First-principles data

Calculations on an O atom (neighbours Ga at 1.86 Å (which has 4 O), Ga at 1.92 Å (5 O), Zn at 2.20 Å (5 O), In at 2.22 Å (6 O)) in amorphous InGaZnO4 (defect-free, quenched sample 3, 1 eV broadening, energy scale calibrated to ZnO's measured peak) with r2SCAN with half a core hole (remark: such values missed their lab check; a learned potential made the glass) yield an O K-edge XANES onset energy at σ = 0.25 Mb of 532.95 eV, an O K-edge XAS centroid (528–548 eV) of 538.89 eV, a position of the 1st of 3 absorption peaks at the O K edge of 535.3 eV, an energy of the 2nd of 3 peaks in the O K-edge XANES of 538.2 eV and an O K-edge absorption peak energy (3rd of 3 peaks) of 542.4 eV.
Calculations on an O atom (neighbours Zn at 1.95 Å (which has 4 O), Zn at 2.12 Å (4 O), In at 2.13 Å (5 O), In at 2.15 Å (5 O)) in non-crystalline In-Zn oxide of metal composition In:Zn = 1:3 (non-defective cell, melt-quench realization 3, spectrum broadened by 1 eV, photon energies calibrated using the experimental ZnO peak) with LAK with a full core hole on r2SCAN geometries (remark: such values missed their lab check; a learned potential made the glass) yield an O K-edge XANES onset energy at σ = 0.25 Mb of 531.64 eV, an O K-edge XAS centroid (528–548 eV) of 538.51 eV, a position of the 1st of 3 absorption peaks at the O K edge of 533.3 eV, an energy of the 2nd of 3 peaks in the O K-edge XANES of 535.0 eV and an O K-edge absorption peak energy (3rd of 3 peaks) of 537.3 eV.
With r2SCAN with half a core hole, we obtain for an O atom (neighbours Zn at 1.90 Å (which has 4 O), Zn at 2.03 Å (5 O), In at 2.19 Å (5 O), In at 2.29 Å (5 O)) in amorphous mixed oxide of indium, gallium and zinc in the atomic proportions 3:1:2 (non-defective cell, melt-quench realization 1, spectrum broadened by 1 eV, photon energies calibrated using the experimental ZnO peak) (remark: such values missed their lab check; a learned potential made the glass) an O K-edge XANES onset energy at σ = 0.25 Mb of 531.37 eV, an O K-edge XAS centroid (528–548 eV) of 538.59 eV, a position of the 1st of 3 absorption peaks at the O K edge of 533.3 eV, an energy of the 2nd of 3 peaks in the O K-edge XANES of 538.1 eV and an O K-edge absorption peak energy (3rd of 3 peaks) of 546.4 eV.
With r2SCAN with a full core hole, we obtain for an O atom (of a hydroxyl; neighbours In at 2.19 Å (which has 5 O), In at 2.48 Å (6 O), In at 2.56 Å (6 O); H at 0.969 Å; 0.97 Å from the defect) at interstitial H (charge +1; as a hydroxyl; nearest metals Zn at 2.3 Å, Zn at 2.5 Å, In at 2.6 Å, Zn at 2.9 Å and In at 2.9 Å) in non-crystalline In-Zn oxide of metal composition In:Zn = 1:1 (1 eV broadening, energies calibrated against the measured ZnO peak) (remark: such values missed their lab check; a learned potential made the glass) an O K-edge XANES onset energy at σ = 0.25 Mb of 532.67 eV, an O K-edge XAS centroid (528–548 eV) of 538.77 eV, a position of the 1st of 3 absorption peaks at the O K edge of 534.9 eV, an energy of the 2nd of 3 peaks in the O K-edge XANES of 538.5 eV and an O K-edge absorption peak energy (3rd of 3 peaks) of 543.6 eV.
With r2SCAN with a full core hole, we obtain for an O atom (neighbours Ga at 1.90 Å (which has 4 O), In at 2.24 Å (5 O), In at 2.24 Å (6 O), In at 2.30 Å (6 O)) in non-crystalline In-Ga oxide of metal composition In:Ga = 3:1 (non-defective cell, melt-quench realization 2, spectrum broadened by 1 eV, photon energies calibrated using the experimental ZnO peak) (remark: such values missed their lab check; a learned potential made the glass) an O K-edge XANES onset energy at σ = 0.25 Mb of 532.20 eV, an O K-edge XAS centroid (528–548 eV) of 538.13 eV, a position of the 1st of 2 absorption peaks at the O K edge of 534.2 eV and an energy of the 2nd of 2 peaks in the O K-edge XANES of 539.0 eV.
With LAK with a full core hole on r2SCAN geometries, we obtain for an O atom (neighbours Ga at 1.82 Å (which has 4 O), Ga at 1.91 Å (6 O), Zn at 2.00 Å (5 O)) in amorphous mixed oxide of indium, gallium and zinc in the atomic proportions 1:3:2 (non-defective cell, melt-quench realization 1, spectrum broadened by 1 eV, photon energies calibrated using the experimental ZnO peak) (remark: such values missed their lab check; a learned potential made the glass) an O K-edge XANES onset energy at σ = 0.25 Mb of 532.22 eV, an O K-edge XAS centroid (528–548 eV) of 538.85 eV, a position of the 1st of 2 absorption peaks at the O K edge of 535.2 eV and an energy of the 2nd of 2 peaks in the O K-edge XANES of 542.2 eV.
With r2SCAN with half a core hole, we obtain for an O atom (neighbours Zn at 1.96 Å (which has 4 O), In at 2.10 Å (6 O), In at 2.12 Å (5 O), In at 2.30 Å (6 O)) in amorphous mixed oxide of indium, gallium and zinc in the atomic proportions 2:1:1 (non-defective cell, melt-quench realization 4, spectrum broadened by 1 eV, photon energies calibrated using the experimental ZnO peak) (remark: such values missed their lab check; a learned potential made the glass) an O K-edge XANES onset energy at σ = 0.25 Mb of 531.71 eV, an O K-edge XAS centroid (528–548 eV) of 538.81 eV, a position of the 1st of 4 absorption peaks at the O K edge of 533.4 eV, an energy of the 2nd of 4 peaks in the O K-edge XANES of 537.5 eV, an O K-edge absorption peak energy (3rd of 4 peaks) of 539.4 eV and an E_peak (O K-edge XAS, peak 4 of 4) of 547.2 eV.
Calculations on an O atom (neighbours In at 2.08 Å (which has 5 O), In at 2.14 Å (6 O), In at 2.18 Å (6 O), In at 2.41 Å (6 O)) in amorphous form of In2O3 (non-defective cell, melt-quench realization 1, spectrum broadened by 1 eV, photon energies calibrated using the experimental ZnO peak) with r2SCAN with a full core hole (remark: such values missed their lab check; a learned potential made the glass) yield an O K-edge XANES onset energy at σ = 0.25 Mb of 531.92 eV, an O K-edge XAS centroid (528–548 eV) of 537.64 eV, a position of the 1st of 2 absorption peaks at the O K edge of 533.9 eV and an energy of the 2nd of 2 peaks in the O K-edge XANES of 538.7 eV.
Calculations on an O atom (neighbours Zn at 1.96 Å (which has 4 O), In at 2.10 Å (5 O), Ga at 2.14 Å (5 O), In at 2.16 Å (6 O)) in amorphous mixed oxide of indium, gallium and zinc in the atomic proportions 1:2:1 (non-defective cell, melt-quench realization 2, spectrum broadened by 1 eV, photon energies calibrated using the experimental ZnO peak) with r2SCAN with half a core hole (remark: such values missed their lab check; a learned potential made the glass) yield an O K-edge XANES onset energy at σ = 0.25 Mb of 531.89 eV, an O K-edge XAS centroid (528–548 eV) of 538.64 eV, a position of the 1st of 2 absorption peaks at the O K edge of 534.9 eV and an energy of the 2nd of 2 peaks in the O K-edge XANES of 538.9 eV.
With r2SCAN with a full core hole, we obtain for an O atom (neighbours Ga at 1.83 Å (which has 4 O), In at 2.19 Å (6 O), In at 2.24 Å (6 O), Zn at 2.33 Å (5 O)) in amorphous In-Ga-Zn oxide (In:Ga:Zn = 4:2:3) (defect-free, quenched sample 3, 1 eV broadening, energy scale calibrated to ZnO's measured peak) (remark: such values missed their lab check; a learned potential made the glass) an O K-edge XANES onset energy at σ = 0.25 Mb of 532.14 eV, an O K-edge XAS centroid (528–548 eV) of 538.15 eV, a position of the 1st of 2 absorption peaks at the O K edge of 534.2 eV and an energy of the 2nd of 2 peaks in the O K-edge XANES of 536.9 eV.
With r2SCAN with a full core hole, we obtain for an O atom (of a hydroxyl; neighbours Ga at 1.86 Å (which has 5 O), Ga at 1.95 Å (5 O); H at 0.970 Å; 0.97 Å from the defect) at interstitial H (charge +1; as a hydroxyl; nearest metals Ga at 2.3 Å, Ga at 2.3 Å, Ga at 2.8 Å, Ga at 2.8 Å and Ga at 3.2 Å) in amorphous form of Ga2O3 (1 eV broadening, energies calibrated against the measured ZnO peak) (remark: such values missed their lab check; a learned potential made the glass) an O K-edge XANES onset energy at σ = 0.25 Mb of 534.49 eV, an O K-edge XAS centroid (528–548 eV) of 539.69 eV, a position of the 1st of 2 absorption peaks at the O K edge of 536.1 eV and an energy of the 2nd of 2 peaks in the O K-edge XANES of 538.5 eV.
With LAK with a full core hole on r2SCAN geometries, we obtain for an O atom (neighbours Ga at 1.83 Å (which has 4 O), Ga at 1.84 Å (4 O), In at 2.21 Å (6 O)) in amorphous In-Ga-Zn oxide (In:Ga:Zn = 1:1:2) (defect-free, quenched sample 1, 1 eV broadening, energy scale calibrated to ZnO's measured peak) (remark: such values missed their lab check; a learned potential made the glass) an O K-edge XANES onset energy at σ = 0.25 Mb of 532.39 eV, an O K-edge XAS centroid (528–548 eV) of 538.47 eV, a position of the 1st of 2 absorption peaks at the O K edge of 535.3 eV and an energy of the 2nd of 2 peaks in the O K-edge XANES of 539.7 eV.
Calculations on an O atom (neighbours Ga at 1.90 Å (which has 4 O), In at 2.09 Å (5 O), In at 2.29 Å (6 O), In at 2.29 Å (4 O); 2.69 Å from the defect) at an O vacancy (charge 0; the missing O was bonded to 3 In; nearest metals In at 2.0 Å, In at 2.1 Å, In at 2.3 Å, In at 2.9 Å and Zn at 3.2 Å) in amorphous mixed oxide of indium, gallium and zinc in the atomic proportions 10:1:1 (1 eV broadening, energies calibrated against the measured ZnO peak) with r2SCAN with a full core hole (remark: such values missed their lab check; a learned potential made the glass; it may ionize in a larger cell) yield an O K-edge XANES onset energy at σ = 0.25 Mb of 531.55 eV, an O K-edge XAS centroid (528–548 eV) of 538.27 eV, a position of the 1st of 3 absorption peaks at the O K edge of 532.6 eV, an energy of the 2nd of 3 peaks in the O K-edge XANES of 534.3 eV and an O K-edge absorption peak energy (3rd of 3 peaks) of 537.2 eV.
Calculations on an O atom (neighbours Ga at 1.87 Å (which has 5 O), In at 2.18 Å (5 O), In at 2.25 Å (6 O), In at 2.30 Å (5 O)) in amorphous mixed oxide of indium, gallium and zinc in the atomic proportions 3:1:1 (non-defective cell, melt-quench realization 3, spectrum broadened by 1 eV, photon energies calibrated using the experimental ZnO peak) with r2SCAN with a full core hole (remark: such values missed their lab check; a learned potential made the glass) yield an O K-edge XANES onset energy at σ = 0.25 Mb of 532.10 eV, an O K-edge XAS centroid (528–548 eV) of 538.38 eV, a position of the 1st of 3 absorption peaks at the O K edge of 535.5 eV, an energy of the 2nd of 3 peaks in the O K-edge XANES of 538.5 eV and an O K-edge absorption peak energy (3rd of 3 peaks) of 547.2 eV.
Calculations on an O atom (neighbours Zn at 1.88 Å (which has 3 O), Ga at 1.97 Å (4 O), Zn at 2.04 Å (4 O), Zn at 2.07 Å (4 O); 2.38 Å from the defect) at an O vacancy (charge +2; the missing O was bonded to 1 Ga and 3 Zn; nearest metals Ga at 2.1 Å, Zn at 2.4 Å, Zn at 2.4 Å, Zn at 2.6 Å and Zn at 2.9 Å) in amorphous mixed oxide of indium, gallium and zinc in the atomic proportions 1:3:6 (1 eV broadening, energies calibrated against the measured ZnO peak) with r2SCAN with a full core hole (remark: such values missed their lab check; a learned potential made the glass; includes a lasting rearrangement of the glass) yield an O K-edge XANES onset energy at σ = 0.25 Mb of 532.54 eV, an O K-edge XAS centroid (528–548 eV) of 538.40 eV, a position of the 1st of 2 absorption peaks at the O K edge of 534.3 eV and an energy of the 2nd of 2 peaks in the O K-edge XANES of 536.8 eV.
Calculations on an O atom (neighbours Zn at 1.89 Å (which has 4 O), Zn at 1.99 Å (4 O), Zn at 2.03 Å (4 O), Zn at 2.08 Å (4 O)) in amorphous mixed oxide of indium, gallium and zinc in the atomic proportions 1:1:4 (non-defective cell, melt-quench realization 4, spectrum broadened by 1 eV, photon energies calibrated using the experimental ZnO peak) with r2SCAN with a full core hole (remark: such values missed their lab check; a learned potential made the glass) yield an O K-edge XANES onset energy at σ = 0.25 Mb of 532.11 eV, an O K-edge XAS centroid (528–548 eV) of 538.45 eV, a position of the 1st of 2 absorption peaks at the O K edge of 534.3 eV and an energy of the 2nd of 2 peaks in the O K-edge XANES of 541.2 eV.